Computed values

r2SCAN meta-GGA run on BiCu2Pd9 [P4/mmm, tetragonal] finished: real part ε_1 of the complex permittivity for 633 nm light = -11, dielectric loss factor ε″ at 633 nm wavelength = 20
r2SCAN meta-GGA run on TlMnTiS3 [Cmcm] finished: bandgap calculated with spin–orbit coupling (SOC) = 0.00 eV